First-principles data

r²SCAN run on Al substituting for Ti at the Σ5 (310)[001] symmetric tilt grain boundary in rock-salt TiN, substituting for Ti 2.1 Å from the boundary plane, one solute atom per 0.57 nm² (remark: not checked against measurements) finished: segregation energy from a substitutional site in bulk TiN (negative if bound) = 0.18 eV